DFT results

| formula | symmetry | method | remark | energy of mixing from In and Ga in the I4/mmm structure [meV/atom] |
|---|---|---|---|---|
| ordered In0.625Ga0.375 | No. 69 | HISS | doubtful: it includes the strain energy of another functional's geometry | 37.14 |